DFT results

1. rock-salt magnesia, Na(Mg)-Ti(Mg) complex, energetically preferred configuration in each charge state: r²SCAN (remark: not checked against measurements) E(0/1-) - E_VBM 4.66 eV, pressure coefficient of the (0/-1) transition level relative to the valence band maximum 18 meV/GPa, pressure coefficient of E_C − ε(0/-1) 43 meV/GPa
2. gas-phase cleavage of VCl₃(NiPr₂)⁺ into VCl₃ and the rearranged NiPr₂⁺ cation: ωB97M-V//ωB97X-D3(BJ) (remark: not checked against measurements; the double hybrid and the other functionals disagree; the ion is at best metastable) dissociation energy D_0 -1.06 eV
3. HfO₂ (amorphous, bare surface), C atom (in C2H5S; bonded to 3 H and C) of reacted EtSH (split into C2H5S (on Hf) and H (on O)), adsorbed at an areal density of 0.84/nm²: r2SCAN on r2SCAN+rVV10 geometries (remark: one small patch, and a learned potential made the glass; other products may be lower) ground-state partial charge on C from Bader analysis 0.06 e, QTAIM charge of C in the presence of the core hole, including the hole's charge -1.07 e, Bader electrons gained by the adsorbate upon core-hole creation (overestimates the charge transfer) 0.17
4. Cu₂O(111), starting from the clean surface, with 7.3 O per nm² each exchanged for 2 Cl, 1.24 nm² surface cell: r2SCAN+rVV10 (remark: a rebuilt layer, which a real surface needn't reach; from a provisional projection) bond-averaged Cl-Cu ICOHP for added Cl atoms with Cu coordination number 3 -1.74 eV, mean Cl-Cu bond order (ICOBI) for added Cl bonded to 3 Cu 0.25
5. Ge(100) 2×1 with both atoms of every dimer bearing one F, etch step (*Ge)2GeF2 + Cl(g) → (*Ge)GeClF2 + *Ge• (Cl• breaking the Ge-Ge back bond; once the site has reacted with 1 F2), 1.28 nm² surface cell: r2SCAN+rVV10 (remark: not checked against measurements; its electronic state is in doubt; without the halogen atom's spin-orbit coupling) reaction energy relative to the separated reactants -1.78 eV
6. alpha-quartz SiO2 in P3221, C on O's site next to interstitial Cu, charge +2, spin 1/2, about C1 symmetry, nucleus: Si with 3 O at 1.59 to 1.60 Å and 1 C at 1.85 Å, 1.85 Å from the atom with the most spin: HSE (remark: may be spin-contaminated) N↑ − N↓ in the atom's Voronoi cell 0.014 electrons, integrated s spin density inside the atomic PAW sphere -0.004 electrons, p contribution to the site's PAW-sphere spin magnetisation -0.005 electrons, d-projected spin magnetization within the atom's PAW sphere 0.006 electrons
7. otherwise clean Si₀.₅Ge₀.₅(001)-(2×1) coherently strained to Si (−2.0% strain), reaction SnH2* → SnH* + H* (decomposition of an adsorbed fragment; the group's H moves to a surface Si atom that is two bonds from its site) bridging the two atoms of one dimer (Si and Si), 2.36 nm² surface cell: r2SCAN+rVV10 (remark: one random arrangement of the alloy) E_ZPE(TS) − E_ZPE(initial state) -0.07 eV, zero-point energy correction to the reaction energy 0.03 eV
8. Mn substituting for Cu at the Σ5 (310)[001] symmetric tilt grain boundary in θ-CuAl2, 2.2 solute atoms per nm²: r2SCAN + Landauer transport (remark: this method missed its lab check on pure metals' clean boundaries; may include another fault beside the boundary; the solute hardly binds there; the solute's site lies off the boundary plane; the functionals differ widely on the added resistance; what a magnetic solute adds depends strongly on the functional; the functionals differ on the solute's moment; may not be converged) solute-induced increase in specific grain boundary resistance 0.194 fΩ m², resistance-area product 0.697 fΩ m², average reflection probability R 39.2 %, Landauer conductance per unit area 0.5621 ×10¹⁵ S/m²
9. gaseous Te(NHMe)(NEtMe), name: (ethylmethylamido)(methylamido)tellurium: ωB97M-V//ωB97X-D3(BJ) (remark: not checked against measurements) ionisation energy (vertical) 7.93 eV, EA_ad 0.30 eV, anion vertical detachment energy 1.73 eV
10. clean Al(111) surface, O atom (in H2O; bonded to 2 H, and to Al of the surface) of reacted H2O2 (split into H2O (on Al) and O (on Al)), adsorbed at an areal density of 0.91/nm²: r2SCAN ΔSCF on r2SCAN+rVV10 geometries (remark: its lab check passed, but had no case like this; other products may be lower) binding energy of the O 1s photoemission line (zero at the Fermi level, calibrated using one measured line) 534.73 eV
11. rutile germanium oxide, F(O)-Si(Ge) complex, charge +1, atom: O with 1 Si at 1.70 Å and 2 Ge at 1.89 Å, 1.7 Å from the defect: HSE06 ΔSCF on r2SCAN geometries (remark: such values missed their lab check) O 1s BE shift vs. pristine crystal 0.85 eV
12. non-crystalline ZrO₂ layer over a non-crystalline Al₂O₃ underlayer, O atom (bonded to 3 Al at 1.73 to 1.87 Å; 2.7 Å from the defect's centre; 5.7 Å into the amorphous Al2O3 from the interface) at an O vacancy (charge 0; 4.2 Å into the amorphous Al2O3 from the interface) in a stack: r2SCAN ΔSCF on HSE06 geometries (remark: atoms' shifts narrowly missed their lab check; one small model of the interface) O 1s core-level shift relative to the same atom in the defect-free structure -0.39 eV
13. polar o-HfO₂ with 12.5% of the cations replaced by Y and 3.12% of the O sites left vacant as compensation, (001)-oriented film, ε = -2% (biaxial), one Hf₂₈Y₄O₆₂ special quasirandom structure, monodomain, x1 along the long cell axis, x3 along P referenced to fluorite: GGA-PBEsol (remark: not checked against measurements) C44 75 GPa, C55 72 GPa, C66 109 GPa
14. orthorhombic (Pca2_1) Hf₀.₅Zr₀.₅O₂(001) ferroelectric capacitor with Ti-terminated TiN(111) electrodes at zero bias, cation-ordered alloy, 8 cation planes thick, rocksalt TiN coherently strained to the film, sharp interfaces, no domain walls, P with respect to cubic fluorite, oxygen excess of 1/2 per outermost cation at the upper interface, P away from that interface: HSE06 band edges on the r2SCAN+rVV10 line-up (remark: this method missed its lab check; the film became distorted at an interface) Φ_n (P pointing toward the interface) 0.81 eV
15. product complex of the gas-phase reaction Hf(CH3)2Cp2 + Si(NH2)4 → Hf(CH3)2(NH2)Cp + Si(NH2)3(cyclo[CHCHCHCHCH]), singlet; second reactant: a molecular model of an amino group; surface modeled: silicon nitride: ωB97X-D3(BJ) distance between the Hf and C atoms whose bond is broken in the reaction 4.30 Å, MBO of the Hf–C bond that breaks in the reaction 0.00, distance between the Si and N atoms whose bond is broken in the reaction 3.40 Å, MBO of the Si–N bond that breaks in the reaction 0.00, Hf–N separation for the bond created by the reaction 2.08 Å, Mayer bond order of the Hf–N bond formed in the reaction 1.04
16. the reaction Ti(N(CH3)2)3(Cp)* → Ti(CH3NCH2)(N(CH3)2)2(Cp)* + H* on Si-terminated C54-TiSi2(111) precovered with 4.4 I per nm², 1.82 nm² cell: optB88-vdW//rev-vdW-DF2 (remark: the same calculation in rev-vdW-DF2 missed its lab check on clean surfaces' barriers) E_a from the adsorbed reactant 0.62 eV, transition-state energy referenced to the vapor-phase reactant -0.19 eV